First-principles data

* Sr2Ca3Mg4 intermetallic (P-3m1): DFT (r2SCAN) first-neighbor distance r(Mg–Mg) 3.15 angstrom, nearest-neighbour bond length d(Sr–Mg) 3.41 angstrom, nearest-neighbour bond length d(Ca–Mg) 3.45 angstrom
* CaNi3RhC (calcium nickel rhodium carbide) (P6/mmm): DFT (r2SCAN) nearest-neighbour bond length d(Ni–C) 1.93 angstrom, nearest-neighbour bond length d(Ni–Rh) 2.61 angstrom, nearest-neighbour bond length d(Ca–Ni) 2.82 angstrom, nearest-neighbour bond length d(Ca–Rh) 2.91 angstrom
* ScZrRuGa (P4mm): DFT (r2SCAN) nearest-neighbour bond length d(Sc–Ru) 2.80 angstrom, nearest-neighbour bond length d(Zr–Ru) 2.80 angstrom, nearest-neighbour bond length d(Sc–Ga) 2.88 angstrom
* Sr5Cu2N4 (strontium copper nitride) (P4/ncc): DFT (r2SCAN) nearest-neighbour bond length d(Cu–N) 1.85 angstrom, nearest-neighbour bond length d(Sr–N) 2.55 angstrom
* TiNi4Pd intermetallic (F-43m): DFT (r2SCAN) first-neighbor distance r(Ni–Ni) 2.33 angstrom, nearest-neighbour bond length d(Ni–Pd) 2.74 angstrom, nearest-neighbour bond length d(Ti–Ni) 2.74 angstrom
* HoGa intermetallic (Cmcm): DFT (r2SCAN) first-neighbor distance r(Ga–Ga) 2.58 angstrom, nearest-neighbour bond length d(Ho–Ga) 3.02 angstrom
* CuSr2Te2F2 (P-4m2): DFT (r2SCAN) nearest-neighbour bond length d(Sr–F) 2.49 angstrom, nearest-neighbour bond length d(Cu–Te) 2.57 angstrom
* Fe2MnGa (F-43m): DFT (r2SCAN) nearest-neighbour bond length d(Fe–Ga) 2.54 angstrom, nearest-neighbour bond length d(Fe–Mn) 2.54 angstrom
* Ca2Ir2AlSn3 intermetallic (Cm): DFT (r2SCAN) nearest-neighbour bond length d(Ir–Al) 2.57 angstrom, nearest-neighbour bond length d(Ir–Sn) 2.67 angstrom, nearest-neighbour bond length d(Ca–Ir) 2.94 angstrom
* HfTeSe (P3m1): r2SCAN+rVV10 nearest-neighbour bond length d(Hf–Se) 2.67 angstrom, nearest-neighbour bond length d(Hf–Te) 2.88 angstrom
* RuSeS (Fdd2): DFT (r2SCAN) nearest-neighbour bond length d(Ru–S) 2.36 angstrom, nearest-neighbour bond length d(Ru–Se) 2.43 angstrom
* CuMnNbS4 (copper manganese niobium sulfide) (Imma): DFT (r2SCAN) nearest-neighbour bond length d(Cu–S) 2.26 angstrom, nearest-neighbour bond length d(Mn–S) 2.45 angstrom, nearest-neighbour bond length d(Nb–S) 2.47 angstrom
* ordered Hf2Te2.5S0.5 (C2/m): r2SCAN+rVV10 nearest-neighbour bond length d(Hf–S) 2.47 angstrom, nearest-neighbour bond length d(Hf–Te) 2.84 angstrom
* TiI2Cl (Amm2): r2SCAN+U+rVV10 nearest-neighbour bond length d(Ti–Cl) 2.45 angstrom, nearest-neighbour bond length d(Ti–I) 2.80 angstrom
* SrAgScTe3 (strontium silver scandium telluride) (Cmcm): r2SCAN+rVV10 nearest-neighbour bond length d(Ag–Te) 2.74 angstrom, nearest-neighbour bond length d(Sc–Te) 2.99 angstrom, nearest-neighbour bond length d(Sr–Te) 3.33 angstrom
* Mg5Au6Al intermetallic (Immm): DFT (r2SCAN) nearest-neighbour bond length d(Au–Al) 2.71 angstrom, nearest-neighbour bond length d(Mg–Au) 2.79 angstrom
* KCrVCl6 (potassium chromium vanadium chloride) (P-31c): r2SCAN+U+rVV10 nearest-neighbour bond length d(Cr–Cl) 2.37 angstrom, nearest-neighbour bond length d(V–Cl) 2.48 angstrom, nearest-neighbour bond length d(K–Cl) 3.07 angstrom
* RbTl2HoCl6 (rubidium thallium holmium chloride) (R3): r2SCAN+rVV10 nearest-neighbour bond length d(Ho–Cl) 2.61 angstrom, nearest-neighbour bond length d(Rb–Cl) 3.12 angstrom, nearest-neighbour bond length d(Tl–Cl) 3.12 angstrom
* C8H12CuN18O6 (P-1): r2SCAN+rVV10 nearest-neighbour bond length d(N–H) 1.02 angstrom, nearest-neighbour bond length d(C–H) 1.09 angstrom, nearest-neighbour bond length d(O–N) 1.24 angstrom, first-neighbor distance r(N–N) 1.28 angstrom, nearest-neighbour bond length d(C–N) 1.32 angstrom, nearest-neighbour bond length d(Cu–N) 1.95 angstrom
* Sr3Rh2Pd2Sb4 (strontium rhodium palladium antimonide) (P-3m1): r2SCAN+rVV10 nearest-neighbour bond length d(Rh–Sb) 2.54 angstrom, nearest-neighbour bond length d(Pd–Sb) 2.57 angstrom, nearest-neighbour bond length d(Sr–Sb) 3.39 angstrom
* Ti5Mo intermetallic (P-1): DFT (r2SCAN) nearest-neighbour bond length d(Ti–Mo) 2.60 angstrom
* (C6H10N2)Cl2 (P-1): r2SCAN+rVV10 nearest-neighbour bond length d(H–N) 1.04 angstrom, nearest-neighbour bond length d(C–H) 1.08 angstrom, first-neighbor distance r(C–C) 1.39 angstrom, nearest-neighbour bond length d(H–Cl) 2.12 angstrom
* Y5Rh2Cu intermetallic (I4/mcm): DFT (r2SCAN) nearest-neighbour bond length d(Y–Rh) 2.85 angstrom, nearest-neighbour bond length d(Y–Cu) 3.19 angstrom
* BaCaAuSi3 (barium calcium gold silicide) (Fmmm): DFT (r2SCAN) first-neighbor distance r(Si–Si) 2.37 angstrom, nearest-neighbour bond length d(Au–Si) 2.39 angstrom, nearest-neighbour bond length d(Ba–Si) 3.35 angstrom, nearest-neighbour bond length d(Ca–Au) 3.37 angstrom
* ZrAu intermetallic (P4/mmm): DFT (r2SCAN) nearest-neighbour bond length d(Zr–Au) 2.99 angstrom
* La2C (lanthanum carbide) (Fd-3m): DFT (r2SCAN) nearest-neighbour bond length d(La–C) 2.65 angstrom
* Li3Pa2USe6 (lithium protactinium uranium selenide) (C2/m): DFT (r2SCAN) nearest-neighbour bond length d(Li–Se) 2.74 angstrom, nearest-neighbour bond length d(Pa–Se) 2.91 angstrom, nearest-neighbour bond length d(U–Se) 2.91 angstrom
* NaCmPo2 (R-3m): r2SCAN+rVV10 minimum Cm–Po interatomic distance 3.22 angstrom, nearest-neighbour bond length d(Na–Po) 3.29 angstrom
* Fr2SnAs2 (francium tin arsenide) (Ibam): r2SCAN+rVV10 nearest-neighbour bond length d(Sn–As) 2.64 angstrom, nearest-neighbour bond length d(Fr–As) 3.80 angstrom
* CsNaAs3 (Fmmm): r2SCAN+rVV10 first-neighbor distance r(As–As) 2.38 angstrom, nearest-neighbour bond length d(Na–As) 3.20 angstrom, nearest-neighbour bond length d(Cs–As) 3.62 angstrom
* LiCoRhF6 (lithium cobalt rhodium fluoride) (P42nm): r2SCAN+U nearest-neighbour bond length d(Rh–F) 1.98 angstrom, nearest-neighbour bond length d(Li–F) 2.00 angstrom, nearest-neighbour bond length d(Co–F) 2.01 angstrom
* NaPb2NpBr8 (sodium lead neptunium bromide) (P2/m): r2SCAN+U nearest-neighbour bond length d(Np–Br) 2.91 angstrom, nearest-neighbour bond length d(Pb–Br) 2.94 angstrom, nearest-neighbour bond length d(Na–Br) 3.01 angstrom